Calculated properties

A single sulfur impurity atom in Zr$_4$HfN$_6$ [Cmcm, #63] was studied in DFT (r2SCAN), where its ΔH$_{sol}$(S on N site) equals -0.27 eV, its solution energy of S on the N site at saturation equals 1.83 eV and its S_N defect relaxation volume ΔV$_{rel}$ equals 12.0 Å3.